| Formula | Symmetry | Case | Method | Remark | Result |
|---|---|---|---|---|---|
| monoclinic HfO2 | P21/c | C on O's site, on the O site with 4 Hf neighbours at a mean 2.20 Å, net spin 0 μB at charge 0 and 1 μB at charge -1 | DFT (r2SCAN) | one charge is never the lowest (negative U); the spin is unsure; a lower electronic state was found; one vibration describes it poorly; such values missed their lab check | electron–phonon coupling strength (Huang–Rhys factor) in charge state 0, from the geometry of charge state -1 43; effective phonon energy at charge 0, 0/-1 configuration coordinate 34 meV; effective phonon energy at charge -1, 0/-1 configuration coordinate 31 meV |
| indium gallium zinc oxide | P2/m, monoclinic | O-site vacancy complexed with a Ga-on-Zn antisite defect (V_O–Ga_Zn), with its cations ordered, on the O site with 3 In + 1 Zn neighbours at a mean 2.12 Å, net spin 1 μB at charge +2 and 0 μB at charge +1, in a metastable form at charge +1 | HISS | one charge is never the lowest (negative U); the pair isn't bound at some charges; one vibration describes it poorly; such values missed their lab check | electron–phonon coupling strength (Huang–Rhys factor) in charge state +2, from the geometry of charge state +1 52; effective phonon energy at charge +2, +2/+1 configuration coordinate 30 meV; electron–phonon coupling strength (Huang–Rhys factor) in charge state +1, from the geometry of charge state +2 43; effective phonon energy at charge +1, +2/+1 configuration coordinate 23 meV; PL band width W(0 K) for hole capture by the +1 state 0.44 eV |
| elemental silicon-I | - | Cu interstitial complexed with a substitutional C dopant (Cu_i–C_Si), net spin 1 μB at charge 0 and 0 μB at charge -1, in a metastable form at charge 0 | DD-r2SCAN | one charge is never the lowest (negative U); the pair isn't bound at some charges; one vibration describes it poorly; such values missed their lab check | electron–phonon coupling strength (Huang–Rhys factor) in charge state 0, from the geometry of charge state -1 38; effective phonon energy at charge 0, 0/-1 configuration coordinate 10 meV; electron–phonon coupling strength (Huang–Rhys factor) in charge state -1, from the geometry of charge state 0 30; effective phonon energy at charge -1, 0/-1 configuration coordinate 11 meV; PL band width W(0 K) for hole capture by the -1 state 0.08 eV |
| magnesium monoxide | Fm-3m, cubic | substitutional P impurity at the O site (P_O), net spin 1 μB at charge +2 and 2 μB at charge +1 | HISS | one charge is never the lowest (negative U); a lower electronic state was found; one vibration describes it poorly; such values missed their lab check | electron–phonon coupling strength (Huang–Rhys factor) in charge state +2, from the geometry of charge state +1 27; effective phonon energy at charge +2, +2/+1 configuration coordinate 75 meV; electron–phonon coupling strength (Huang–Rhys factor) in charge state +1, from the geometry of charge state +2 88; effective phonon energy at charge +1, +2/+1 configuration coordinate 38 meV; free-to-bound emission linewidth at 0 K (electron capture in charge state +2) 0.70 eV |
| β-Ga2O3 | C2/m | interstitial C, net spin 1 μB at charge +3 and 0 μB at charge +2, in a metastable form at charge +3 | DD-r2SCAN | one charge is never the lowest (negative U); one vibration describes it poorly; such values missed their lab check | electron–phonon coupling strength (Huang–Rhys factor) in charge state +3, from the geometry of charge state +2 52; effective phonon energy at charge +3, +3/+2 configuration coordinate 32 meV; electron–phonon coupling strength (Huang–Rhys factor) in charge state +2, from the geometry of charge state +3 53; effective phonon energy at charge +2, +3/+2 configuration coordinate 46 meV |
| α-quartz SiO2 | P3221 | interstitial H, net spin 0 μB at charge +1 and 1 μB at charge 0 | hybrid DFT (HSE06) | one charge is never the lowest (negative U); one vibration describes it poorly; such values missed their lab check | electron–phonon coupling strength (Huang–Rhys factor) in charge state +1, from the geometry of charge state 0 60; effective phonon energy at charge +1, +1/0 configuration coordinate 87 meV; effective phonon energy at charge 0, +1/0 configuration coordinate 34 meV |
| sapphire (aluminium oxide) | - | Ru interstitial (Ru_i), net spin 2 μB at charge 0 and 1 μB at charge -1 | DFT (r2SCAN) | the spin is unsure; a lower electronic state was found; one charge is never the lowest (negative U); one vibration describes it poorly; from an extrapolated curve; such values missed their lab check | electron–phonon coupling strength (Huang–Rhys factor) in charge state -1, from the geometry of charge state 0 110 |
| zircon-type hafnium(IV) silicate | - | substitutional P impurity at the Si site (P_Si), net spin 1 μB at charge 0 and 0 μB at charge -1 | DFT (r2SCAN) | one charge is never the lowest (negative U); it has rearranged away from the named sites; one vibration describes it poorly; such values missed their lab check | electron–phonon coupling strength (Huang–Rhys factor) in charge state 0, from the geometry of charge state -1 44; effective phonon energy at charge 0, 0/-1 configuration coordinate 64 meV; electron–phonon coupling strength (Huang–Rhys factor) in charge state -1, from the geometry of charge state 0 39; effective phonon energy at charge -1, 0/-1 configuration coordinate 49 meV; PL band width W(0 K) for hole capture by the -1 state 0.52 eV |
| sinoite (disilicon dinitride oxide) | - | H interstitial (H_i), net spin 0 μB at charge +1 and 1 μB at charge 0 | HISS | a lower electronic state was found; one charge is never the lowest (negative U); one vibration describes it poorly; from an extrapolated curve; such values missed their lab check | electron–phonon coupling strength (Huang–Rhys factor) in charge state 0, from the geometry of charge state +1 52 |
| 4H-SiC | P63mc | interstitial Ag, net spin 0 μB at charge +1 and 1 μB at charge 0 | DFT (r2SCAN) | one charge is never the lowest (negative U); one vibration describes it poorly; from an extrapolated curve; such values missed their lab check | electron–phonon coupling strength (Huang–Rhys factor) in charge state 0, from the geometry of charge state +1 60 |
| monoclinic zirconium oxide | P21/c, monoclinic | substitutional S impurity at the O site (S_O), on the O site with 3 Zr neighbours at a mean 2.09 Å, net spin 0 μB at charge +6 and 1 μB at charge +5, in a metastable form at charge +6 | DFT (r2SCAN) | it has rearranged away from the named sites; one charge is never the lowest (negative U); an unsure charge correction; one vibration describes it poorly; from an extrapolated curve; such values missed their lab check | electron–phonon coupling strength (Huang–Rhys factor) in charge state +6, from the geometry of charge state +5 60 |
| wurtzite aluminium nitride | - | C interstitial (C_i), net spin 0 μB at charge +2 and 1 μB at charge +1, in a metastable form at charge +2 | DD-r2SCAN | one vibration describes it poorly; such values missed their lab check | electron–phonon coupling strength (Huang–Rhys factor) in charge state +2, from the geometry of charge state +1 16; effective phonon energy at charge +2, +2/+1 configuration coordinate 90 meV; electron–phonon coupling strength (Huang–Rhys factor) in charge state +1, from the geometry of charge state +2 16; effective phonon energy at charge +1, +2/+1 configuration coordinate 96 meV |